Relaxed structures from a DFT study of Sb on As's site at the As core of the Lomer edge dislocation in GaAs (F-43m)

They can include metastable forms and reference structures, such as a clean host or a free molecule. Learned potentials proposed many of the starting structures, and made any amorphous part.

The defect in the dipole's cell (As279Ga280Sb), relaxed in r2SCAN:
560
Lattice="19.9079 -20.1493 -2.0116 19.9108 20.1493 1.9971 0 0 16.0337" pbc="T T T"
Ga 19.963 -18.004 -0.008
As 22.052 -16.565 -0.009
As 18.093 -16.51 -0.008
Ga 24.43 -12.285 -0.009
Ga 20.438 -12.25 -0.008
Ga 16.543 -12.143 -0.006
Ga 12.627 -11.974 -0.005
As 26.51 -10.886 -0.01
As 18.53 -10.755 -0.007
As 22.452 -10.813 -0.009
As 10.615 -10.668 -0.004
As 14.638 -10.676 -0.006
Ga 8.633 -6.673 -0.003
Ga 12.598 -6.672 -0.005
Ga 16.499 -6.56 -0.006
Ga 20.367 -6.476 -0.008
Ga 24.376 -6.472 -0.01
Ga 28.467 -6.383 -0.011
Ga 32.583 -6.383 -0.012
As 10.615 -5.36 -0.004
As 6.727 -5.222 -0.003
As 14.504 -5.222 -0.005
As 18.357 -5.034 -0.007
As 22.318 -5.029 -0.009
As 26.355 -4.98 -0.011
As 34.696 -4.981 -0.013
As 30.525 -4.861 -0.011
Ga 9.399 -1.237 -0.004
Ga 11.833 -1.237 -0.004
Ga 5.553 -0.821 -0.002
Ga 15.677 -0.821 -0.007
Ga 1.541 -0.742 -0.001
Ga 19.691 -0.742 -0.008
Ga 23.726 -0.701 -0.01
Ga 37.325 -0.701 -0.014
Ga 27.813 -0.643 -0.021
Ga 33.239 -0.643 -0.023
As 19.555 -19.404 1.996
Ga 18.293 -15.094 1.998
Ga 22.258 -15.141 1.996
As 20.329 -13.672 1.997
As 24.346 -13.738 1.995
As 16.472 -13.522 1.998
Ga 18.529 -9.36 1.997
Ga 22.453 -9.368 1.995
Ga 26.499 -9.396 1.994
Ga 10.615 -9.328 2.003
Ga 14.629 -9.327 1.997
As 8.606 -8.014 2.002
As 12.624 -8.014 2
As 16.58 -7.929 1.997
As 20.47 -7.9 1.996
As 24.463 -7.932 1.994
As 28.511 -7.879 1.993
Ga 10.615 -4.028 2
Ga 6.845 -3.861 2.001
Ga 14.387 -3.861 1.999
Ga 18.161 -3.622 1.996
Ga 22.13 -3.597 1.995
Ga 26.219 -3.525 1.994
Ga 34.833 -3.526 1.992
Ga 30.526 -3.367 1.993
As 8.791 -2.51 2
As 12.44 -2.511 2
As 5.12 -2.213 2.002
As 16.11 -2.212 1.997
As 20.049 -2.147 1.996
As 24.058 -2.12 1.995
As 36.992 -2.12 1.99
As 28.221 -2.031 1.994
As 32.83 -2.031 1.992
Ga 8.184 1.91 2.002
Ga 13.047 1.91 1.998
Ga 4.059 2.098 2.003
Ga 17.173 2.098 1.997
Ga 21.177 2.145 1.996
Ga 25.099 2.202 1.996
Ga 35.953 2.203 1.99
Ga 28.721 2.587 1.994
Ga 32.33 2.585 1.992
As 10.616 3.107 2
As 6.243 3.468 2.002
As 14.989 3.467 1.999
As 19.089 3.585 1.997
As 23.047 3.639 1.996
As 26.747 3.918 1.994
As 34.303 3.917 1.992
Sb 30.526 4.322 1.991
Ga 8.6 7.716 2.001
Ga 12.634 7.716 2
Ga 16.711 7.864 1.998
Ga 20.704 7.899 1.997
Ga 24.598 8.006 1.995
Ga 28.514 8.175 1.994
As 10.617 9.241 2
As 14.631 9.263 1.999
As 18.689 9.335 1.998
As 22.612 9.395 1.995
As 26.503 9.472 1.995
Ga 24.643 13.59 1.995
Ga 16.767 13.677 1.999
Ga 20.775 13.673 1.997
As 18.824 15.121 1.997
As 22.785 15.115 1.996
Ga 19.949 -18.003 4.001
As 22.043 -16.565 4
As 18.072 -16.512 4
Ga 24.431 -12.285 3.999
Ga 20.44 -12.249 4.001
Ga 16.545 -12.141 4.002
Ga 12.65 -11.947 4.024
As 26.511 -10.886 3.998
As 18.532 -10.754 4.002
As 22.453 -10.813 4
As 10.615 -10.668 4.009
As 14.655 -10.655 4.013
Ga 8.632 -6.672 4.005
Ga 12.598 -6.671 4.003
Ga 16.499 -6.56 4.002
Ga 20.367 -6.476 4
Ga 24.376 -6.472 3.999
Ga 28.467 -6.383 3.998
Ga 32.583 -6.383 3.997
As 10.615 -5.36 4.004
As 6.727 -5.221 4.005
As 14.504 -5.221 4.003
As 18.357 -5.034 4
As 22.318 -5.029 4
As 26.355 -4.98 3.998
As 34.695 -4.981 3.997
As 30.525 -4.861 3.997
Ga 9.399 -1.236 4.004
Ga 11.833 -1.236 4.004
Ga 5.553 -0.821 4.006
Ga 15.677 -0.821 4.002
Ga 1.541 -0.742 4.007
Ga 19.691 -0.742 4.001
Ga 23.726 -0.701 4
Ga 37.325 -0.7 3.995
Ga 27.813 -0.643 4.008
Ga 33.239 -0.643 4.006
As 7.75 0.53 4.006
As 13.481 0.531 4.002
As 3.677 0.695 4.007
As 17.554 0.696 4
As 21.585 0.746 3.999
As 25.621 0.814 3.999
As 35.431 0.815 3.993
As 29.276 1.314 4.013
As 31.774 1.313 4.012
Ga 10.616 4.632 4.005
Ga 6.402 4.91 4.006
Ga 14.831 4.909 4.003
Ga 18.883 5.008 4.002
Ga 22.849 5.055 4.002
Ga 26.685 5.301 3.998
Ga 34.366 5.3 3.996
As 8.581 6.212 4.005
As 12.651 6.212 4.004
As 16.794 6.411 4.003
As 20.812 6.477 4.002
As 24.668 6.628 3.999
As 28.492 6.872 4.024
As 32.56 6.873 4.022
Ga 10.617 10.744 4.004
Ga 14.643 10.753 4.003
Ga 18.689 10.78 4.002
Ga 22.612 10.789 4
Ga 26.513 10.821 3.998
As 16.679 12.217 4.003
As 20.671 12.249 4.001
As 24.561 12.221 3.998
As 12.631 12.27 4.004
Ga 22.981 16.526 4
Ga 19.013 16.552 4.002
As 21.093 18.002 4.001
Ga 30.526 5.669 4.126
As 19.552 -19.404 6.005
Ga 18.289 -15.096 6.005
Ga 22.256 -15.142 6.004
As 20.327 -13.673 6.004
As 24.345 -13.739 6.003
As 16.475 -13.518 6.007
Ga 18.531 -9.359 6.006
Ga 22.454 -9.368 6.004
Ga 26.5 -9.397 6.003
Ga 10.615 -9.323 6.011
Ga 14.635 -9.315 6.016
As 8.604 -8.01 6.011
As 12.625 -8.01 6.009
As 16.587 -7.921 6.01
As 20.471 -7.899 6.005
As 24.463 -7.932 6.003
As 28.511 -7.879 6.002
Ga 10.615 -4.026 6.007
Ga 6.845 -3.86 6.009
Ga 14.387 -3.86 6.007
Ga 18.162 -3.621 6.004
Ga 22.129 -3.597 6.004
Ga 26.216 -3.53 6.006
Ga 34.835 -3.53 6.004
Ga 30.526 -3.372 6.004
As 8.791 -2.509 6.008
As 12.44 -2.51 6.008
As 5.12 -2.212 6.011
As 16.111 -2.211 6.006
As 20.05 -2.146 6.004
As 24.058 -2.121 6.004
As 36.992 -2.12 6
As 28.219 -2.041 6.011
As 32.832 -2.041 6.009
Ga 8.182 1.91 6.01
Ga 13.05 1.91 6.007
Ga 4.053 2.098 6.012
Ga 17.18 2.098 6.005
Ga 21.192 2.146 6.004
Ga 25.128 2.203 6.003
Ga 35.924 2.204 5.997
Ga 28.789 2.677 6.002
Ga 32.262 2.677 6.001
As 10.616 3.106 6.009
As 6.239 3.467 6.01
As 14.993 3.467 6.007
As 19.098 3.584 6.006
As 23.068 3.637 6.005
As 26.769 3.931 6.004
As 34.281 3.931 6.002
As 30.525 4.271 6.042
Ga 8.6 7.716 6.009
Ga 12.634 7.716 6.008
Ga 16.71 7.864 6.007
Ga 20.702 7.9 6.006
Ga 24.596 8.008 6.003
Ga 28.491 8.202 6.023
As 10.617 9.241 6.009
As 14.63 9.263 6.008
As 18.688 9.335 6.007
As 22.609 9.396 6.004
As 26.486 9.493 6.014
Ga 24.643 13.59 6.002
Ga 16.767 13.677 6.007
Ga 20.775 13.673 6.005
As 18.824 15.121 6.006
As 22.785 15.115 6.004
Ga 19.948 -18.004 8.01
As 22.042 -16.566 8.008
As 18.071 -16.512 8.009
Ga 20.438 -12.251 8.009
Ga 24.43 -12.285 8.007
Ga 16.544 -12.14 8.011
Ga 12.634 -11.97 8.012
As 26.51 -10.887 8.006
As 18.531 -10.753 8.01
As 22.452 -10.814 8.007
As 10.615 -10.669 8.013
As 14.641 -10.671 8.011
Ga 8.633 -6.667 8.014
Ga 12.598 -6.667 8.012
Ga 16.504 -6.551 8.011
Ga 20.368 -6.476 8.009
Ga 24.376 -6.474 8.008
Ga 28.467 -6.384 8.007
Ga 32.583 -6.384 8.006
As 10.615 -5.356 8.013
As 6.726 -5.218 8.014
As 14.505 -5.219 8.012
As 18.361 -5.028 8.01
As 22.319 -5.029 8.009
As 26.354 -4.983 8.009
As 34.696 -4.983 8.007
As 30.525 -4.862 8.008
Ga 9.399 -1.236 8.013
Ga 11.833 -1.237 8.013
Ga 5.552 -0.821 8.015
Ga 15.678 -0.82 8.01
Ga 1.539 -0.742 8.016
Ga 19.693 -0.742 8.009
Ga 23.728 -0.7 8.008
Ga 37.323 -0.7 8.003
Ga 27.818 -0.627 8.007
Ga 33.234 -0.626 8.005
As 7.749 0.53 8.014
As 13.482 0.53 8.011
As 3.675 0.695 8.016
As 17.555 0.695 8.009
As 21.587 0.745 8.008
As 25.623 0.815 8.008
As 35.429 0.816 8.002
As 29.281 1.338 8.006
As 31.77 1.338 8.005
Ga 10.616 4.632 8.013
Ga 6.401 4.909 8.014
Ga 14.832 4.909 8.011
Ga 18.885 5.007 8.01
Ga 22.852 5.053 8.009
Ga 26.681 5.307 8.008
Ga 34.37 5.307 8.005
Ga 30.526 5.584 8.026
As 8.581 6.212 8.013
As 12.652 6.211 8.012
As 16.796 6.41 8.011
As 20.814 6.475 8.009
As 24.666 6.631 8.008
As 28.515 6.843 8.01
As 32.537 6.843 8.008
Ga 10.617 10.744 8.013
Ga 14.643 10.752 8.012
Ga 18.688 10.78 8.011
Ga 22.611 10.79 8.008
Ga 26.506 10.833 8.016
As 16.678 12.217 8.012
As 20.67 12.25 8.009
As 24.555 12.228 8.011
As 12.631 12.27 8.013
Ga 22.981 16.528 8.008
Ga 19.013 16.552 8.011
As 21.092 18.003 8.008
As 19.552 -19.404 10.014
Ga 18.289 -15.096 10.014
Ga 22.256 -15.142 10.013
As 20.327 -13.673 10.013
As 24.345 -13.738 10.012
As 16.475 -13.518 10.015
Ga 18.53 -9.36 10.014
Ga 22.453 -9.369 10.011
Ga 26.499 -9.398 10.011
Ga 10.615 -9.323 10.015
Ga 14.635 -9.315 10.006
As 8.605 -8.011 10.016
As 12.625 -8.01 10.014
As 16.587 -7.921 10.011
As 20.471 -7.9 10.013
As 24.462 -7.934 10.011
As 28.511 -7.881 10.01
Ga 10.615 -4.026 10.018
Ga 6.845 -3.859 10.018
Ga 14.387 -3.86 10.017
Ga 18.162 -3.62 10.015
Ga 22.13 -3.597 10.013
Ga 26.219 -3.524 10.011
Ga 34.832 -3.525 10.009
Ga 30.526 -3.366 10.01
As 8.791 -2.509 10.018
As 12.44 -2.51 10.018
As 5.12 -2.212 10.02
As 16.111 -2.211 10.015
As 20.051 -2.146 10.014
As 24.059 -2.12 10.012
As 36.991 -2.119 10.007
As 28.222 -2.029 10.011
As 32.829 -2.029 10.009
Ga 8.182 1.91 10.019
Ga 13.05 1.91 10.015
Ga 4.052 2.098 10.02
Ga 17.18 2.098 10.014
Ga 21.193 2.146 10.013
Ga 25.13 2.204 10.013
Ga 35.922 2.205 10.007
Ga 28.791 2.677 10.011
Ga 32.26 2.676 10.009
As 10.616 3.106 10.017
As 6.239 3.467 10.019
As 14.993 3.467 10.015
As 19.099 3.584 10.014
As 23.069 3.636 10.013
As 26.77 3.932 10.011
As 34.28 3.932 10.008
As 30.526 4.272 10.01
Ga 8.6 7.716 10.018
Ga 12.634 7.715 10.016
Ga 16.711 7.863 10.015
Ga 20.704 7.898 10.013
Ga 24.597 8.009 10.012
Ga 28.508 8.179 10.011
As 10.617 9.24 10.017
As 14.631 9.262 10.016
As 18.69 9.334 10.015
As 22.61 9.396 10.012
As 26.5 9.477 10.012
Ga 24.638 13.599 10.012
Ga 16.767 13.675 10.017
Ga 20.774 13.673 10.014
As 18.823 15.121 10.015
As 22.78 15.12 10.013
Ga 19.949 -18.003 12.018
As 22.042 -16.565 12.017
As 18.072 -16.512 12.018
Ga 24.431 -12.285 12.016
Ga 20.44 -12.25 12.017
Ga 16.545 -12.141 12.019
Ga 12.651 -11.946 12
As 26.511 -10.887 12.015
As 18.532 -10.754 12.019
As 22.453 -10.814 12.016
As 10.615 -10.668 12.017
As 14.655 -10.655 12.008
Ga 8.632 -6.672 12.022
Ga 12.598 -6.671 12.02
Ga 16.499 -6.56 12.02
Ga 20.367 -6.476 12.017
Ga 24.375 -6.474 12.014
Ga 28.467 -6.384 12.013
Ga 32.584 -6.384 12.012
As 10.615 -5.36 12.021
As 6.727 -5.221 12.022
As 14.504 -5.221 12.02
As 18.356 -5.035 12.018
As 22.318 -5.029 12.016
As 26.354 -4.983 12.012
As 34.697 -4.984 12.01
As 30.525 -4.863 12.011
Ga 9.399 -1.235 12.022
Ga 11.833 -1.236 12.022
Ga 5.552 -0.821 12.024
Ga 15.678 -0.82 12.019
Ga 1.539 -0.741 12.025
Ga 19.693 -0.741 12.018
Ga 23.728 -0.7 12.016
Ga 37.323 -0.7 12.012
Ga 27.818 -0.627 12.014
Ga 33.234 -0.626 12.012
As 7.749 0.53 12.023
As 13.482 0.531 12.02
As 3.676 0.695 12.025
As 17.555 0.696 12.018
As 21.588 0.746 12.018
As 25.623 0.815 12.017
As 35.428 0.816 12.011
As 29.281 1.338 12.015
As 31.77 1.338 12.013
Ga 10.616 4.632 12.021
Ga 6.401 4.909 12.023
Ga 14.832 4.909 12.02
Ga 18.885 5.007 12.018
Ga 22.852 5.053 12.017
Ga 26.681 5.307 12.014
Ga 34.37 5.307 12.012
Ga 30.526 5.584 11.994
As 8.581 6.212 12.022
As 12.652 6.211 12.021
As 16.796 6.41 12.019
As 20.815 6.475 12.018
As 24.666 6.631 12.016
As 28.515 6.843 12.012
As 32.537 6.843 12.01
Ga 10.617 10.743 12.021
Ga 14.643 10.751 12.02
Ga 18.689 10.779 12.019
Ga 22.611 10.79 12.017
Ga 26.506 10.833 12.007
As 16.68 12.214 12.02
As 20.67 12.249 12.018
As 24.555 12.229 12.012
As 12.631 12.268 12.021
Ga 22.98 16.528 12.019
Ga 19.012 16.552 12.019
As 21.091 18.004 12.018
As 19.556 -19.404 14.023
Ga 18.292 -15.093 14.021
Ga 22.258 -15.141 14.02
As 20.329 -13.672 14.021
As 24.346 -13.738 14.02
As 16.472 -13.521 14.024
Ga 18.529 -9.36 14.023
Ga 22.453 -9.368 14.02
Ga 26.499 -9.397 14.019
Ga 10.615 -9.328 14.022
Ga 14.629 -9.328 14.025
As 8.606 -8.014 14.026
As 12.624 -8.014 14.024
As 16.58 -7.929 14.024
As 20.47 -7.9 14.021
As 24.463 -7.932 14.019
As 28.511 -7.879 14.018
Ga 10.615 -4.028 14.025
Ga 6.845 -3.861 14.026
Ga 14.387 -3.861 14.025
Ga 18.161 -3.623 14.022
Ga 22.129 -3.598 14.02
Ga 26.216 -3.53 14.015
Ga 34.835 -3.531 14.013
Ga 30.526 -3.372 14.015
As 8.791 -2.51 14.025
As 12.44 -2.511 14.026
As 5.12 -2.213 14.028
As 16.11 -2.212 14.023
As 20.049 -2.147 14.022
As 24.058 -2.121 14.02
As 36.992 -2.121 14.015
As 28.219 -2.041 14.011
As 32.832 -2.041 14.009
Ga 8.182 1.91 14.027
Ga 13.05 1.91 14.024
Ga 4.053 2.098 14.029
Ga 17.18 2.099 14.022
Ga 21.192 2.146 14.022
Ga 25.128 2.203 14.023
Ga 35.924 2.204 14.017
Ga 28.789 2.677 14.019
Ga 32.262 2.677 14.018
As 10.616 3.106 14.025
As 6.239 3.467 14.027
As 14.993 3.467 14.024
As 19.098 3.584 14.022
As 23.069 3.637 14.022
As 26.769 3.931 14.018
As 34.282 3.931 14.015
As 30.526 4.271 13.977
Ga 8.6 7.716 14.026
Ga 12.634 7.716 14.025
Ga 16.711 7.864 14.023
Ga 20.702 7.899 14.021
Ga 24.596 8.008 14.021
Ga 28.491 8.202 13.999
As 10.617 9.24 14.025
As 14.63 9.262 14.024
As 18.688 9.335 14.023
As 22.609 9.395 14.021
As 26.485 9.493 14.009
Ga 24.643 13.589 14.021
Ga 16.768 13.675 14.023
Ga 20.775 13.673 14.022
As 18.824 15.12 14.022
As 22.785 15.114 14.022
Ga 30.526 5.674 15.891
As 7.75 0.53 16.031
As 13.481 0.53 16.028
As 3.677 0.695 16.033
As 17.553 0.695 16.026
As 21.584 0.745 16.026
As 25.621 0.814 16.027
As 35.431 0.815 16.021
As 29.276 1.313 16.008
As 31.774 1.312 16.006
Ga 10.616 4.632 16.029
Ga 6.402 4.91 16.031
Ga 14.831 4.909 16.028
Ga 18.884 5.008 16.026
Ga 22.849 5.055 16.025
Ga 26.685 5.3 16.024
Ga 34.367 5.3 16.021
As 8.581 6.212 16.03
As 12.651 6.212 16.029
As 16.794 6.411 16.028
As 20.812 6.477 16.026
As 24.669 6.628 16.025
As 28.491 6.873 15.998
As 32.561 6.873 15.996
Ga 10.617 10.744 16.03
Ga 14.643 10.752 16.028
Ga 18.689 10.78 16.027
Ga 22.612 10.789 16.025
Ga 26.513 10.821 16.025
As 16.679 12.217 16.028
As 20.671 12.249 16.026
As 24.562 12.221 16.025
As 12.631 12.27 16.029
Ga 22.981 16.526 16.026
Ga 19.013 16.552 16.027
As 21.093 18.002 16.026
